Computed values

crystal & system & method & remark & result \\
\hline
Al at the (11-21)[1-100] symmetric tilt grain boundary in hcp Ru & one solute atom per 0.84 nm² & r2SCAN & only its sign was checked against measurements; the host has moments that may be an artifact & Rice-Wang change in the work of separation per solute atom (negative if embrittling) (solute at its most stable site on either fracture surface) -0.81 eV; change in the work of separation per area (solute at its most stable site on either fracture surface) -0.15 J/m² \\
4-layer stack of H-MoTe2 in AbA BcB CbC BaB stacking & stacking notation starts at the bottom, capitals mark anions & HSE06 on r²SCAN+rVV10 geometries & not checked against measurements & share of the conduction band minimum on layer 1 from the bottom 19 %; share of the conduction band minimum on layer 2 from the bottom 39 %; share of the conduction band minimum on layer 3 from the bottom 34 %; share of the conduction band minimum on layer 4 from the bottom 8 % \\
TiN(100) (clean surface) & tetrakis(dimethylamido)molybdenum adsorbed, cell footprint 1.16 nm² & RPBE//r²SCAN+rVV10 & not checked against measurements; crowded by its periodic images & molecular adsorption energy (negative if bound) 0.73 eV \\
gas-phase dissociative ionization e⁻ + AlH3(NHMe2) → AlH3 + HNMe2⁺ + 2 e⁻ & - & r²SCAN-D4//ωB97X-D3(BJ) & not checked against measurements & thermochemical threshold energy at 0 K 9.34 eV \\